crystal  symmetry  case  theory  remark  ¹⁷O isotropic hyperfine coupling constant [MHz]  electron–nuclear dipolar coupling constant T for ¹⁷O (A∥ = A_iso + 2T) [MHz]  C_Q(¹⁷O) [MHz]  net spin within the atom's Voronoi cell [electrons]
monoclinic zirconium(IV) oxide  P2₁/c  C_O–La_Zr, charge 0, spin 1/2, on the O site with 4 Zr at a mean 2.21 Å, about C1 symmetry, nucleus: O with 4 Zr at 2.20 to 2.24 Å, 2.72 Å from the atom with the most spin  PBEsol on HSE06 geometries  -  -3.75  -2.29  0.66  0.014
α-aluminum(III) oxide  -  Ge_Al–La_Al, charge +2, spin 1/2, about C1 symmetry, nucleus: O with 4 Al at 1.84 to 1.98 Å, 2.74 Å from the atom with the most spin  PBEsol on HSE06 geometries  -  -2.52  -5.80  1.96  0.035
monoclinic HfO2  P21/c  Ba on Hf's site next to F on O's site, charge 0, spin 1/2, on the O site with 3 Hf at a mean 2.08 Å, about C1 symmetry, nucleus: O with 3 Hf at 2.05 to 2.11 Å, 2.66 Å from the atom with the most spin  PBEsol on HSE06 geometries  this charge is never the stable one  -4.84  -5.59  -0.47  0.035